r2SCAN+U+rVV10 gives Fe3O3(OH)3·H2O (No. 1) a V/N of 8.0 Å^3/atom.
r2SCAN+U gives Rh2O3(II)-type Fe2O3(1 0 0) surface a surface formation energy of 1.16 J/m². In experiments on Fe2O3 (R-3c), the mean surface energy is 1.357 J/m².
r2SCAN+rVV10 gives CrBi3As (P3) (remark: the magnetic order is undecided) a max. atomic moment of 3.62 μ_B, a magnetisation μ0M of 0.04 T, a magnitude of the spin polarisation of the Fermi-level density of states of 24 % and an energy change from FM to the most stable non-FM ordering of -58 meV per magnetic atom.
r²SCAN gives Ba3YN3 (No. 1) a heat of formation of -0.88 eV atom⁻¹.
HSE predicts that NaMn3AlO8 (No. 166) has a heat of formation of -2.00 eV atom⁻¹.
r²SCAN gives SrAg3GaSe4 (No. 52) a magnetization M of 0.00 μB per atom.
r2SCAN+rVV10 gives the (010) surface of BaHgSnTe4 (Fdd2) a surface formation energy of 0.45 J/m².
r2SCAN+rVV10 gives Ga2WN4 (No. 148) a magnetization M of 0.00 μB per atom.